First-principles data

1. Mn2FeSn2 in C2/m: r2SCAN volume per atom 18 Å3/atom
2. Li2IrSi3 in P63/mmc: PBE magnetic moment 0.0 μ_B/atom
3. CsCr2F11 in I222: r²SCAN+U ρ 3.13 g cm⁻³, ΔE vs. competing phases 12 meV atom⁻¹
4. NdZn4SbAs3 in R3m: r2SCAN (remark: 4f moments left out) magnetic moment 0.0 μ_B/atom
5. RbNaMn2P2 in P4/nmm: r2SCAN ρ 3.55 g cm⁻³, ΔE vs. competing phases 2 meV atom⁻¹, cohesive energy (E_coh) 3.19 eV atom⁻¹
6. Fe6CuInH2 in Fm-3m: r2SCAN magnetic moment 1.5 μ_B/atom
7. LiFeS2 in Pna21: r2SCAN volume per atom 20 Å3/atom
8. ZnAu2RhO4 in P2/m: PBEsol PBEsol orientation-averaged coefficient of linear thermal expansion α at 300 K in the full quasiharmonic approximation 8.8 ×10⁻⁶ K⁻¹, fraction of the positive expansion contribution compensated by NTE modes (mode Grüneisen parameter γi < 0) at 300 K, calculated with PBEsol 1 %
9. clinopyroxene MgFeSi2O6 in C2/c: r²SCAN+U (remark: the magnetic order is undecided) largest local moment 3.38 μ_B, μ_0M_s 0.00 T, lowest energy among non-FM spin configurations, referenced to FM 0.0 meV per magnetic atom
10. LiCaAs in Pnma, NSP calculation: PBE ΔHf -1.1 eV atom⁻¹
11. KCuF4 in I4/mcm: r2SCAN volume per atom 15 Å3/atom
12. K4IrO4 in C2/m: HSE06 theoretical smallest direct gap 2.44 eV